Computed values

compound, system, method, remark, result
H-decorated V_O near the interface between amorphous Al₂O₃ and the (-201) face of β-Ga₂O₃, 1.4 Å into the amorphous Al2O3 from interface 1, HSE06, one site in one model; the passivant doesn't stay bonded at the defect; its depth differs with its charge, "net spin moment, q = +3 0.00 μ_B; closest-neighbor bond length of the H atom, to O, charge state +3 0.969 Å; IAO charge of the H atom, charge state +3 0.40 e"
a-Al₂O₃/a-InGaZnO₄ stack, Al atom (bonded to 3 O at 1.75 to 1.77 Å and 1 N at 1.88 Å; bonded to the added N; 1.8 Å into the amorphous Al2O3 from the interface) at an O vacancy with 2 N in place of 2 O beside it (charge +3; spin moment 1 μB; 0.5 Å into the amorphous Al2O3 from the interface) in a stack, HSE06 ΔSCF, atoms' shifts narrowly missed their lab check; one small model of the interface; the mean of any spin-split line; includes a wider rearrangement of the stack; an unsure alignment; atoms move off their sites; the frozen core made Al's shifts 12% off in test molecules, Al 2p binding energy shift relative to the average inside the defect-free amorphous Al₂O₃ 0.67 eV